We ran mBJ on orthorhombic Ba2CdO3 [No. 71] (remark: doubtful) and found that its directionally averaged hole effective mass (harmonic mean) is 1.193 m0.